DFT results

Compound & Symmetry & Theory & Formation energy from the elements [eV/atom] \\
\hline
PbZrO3 & Pnma & r2SCAN & -2.7 \\
G-La$_2$Si$_2$O$_7$ & P2$_1$/c, no. 14 & r2SCAN & -3.5 \\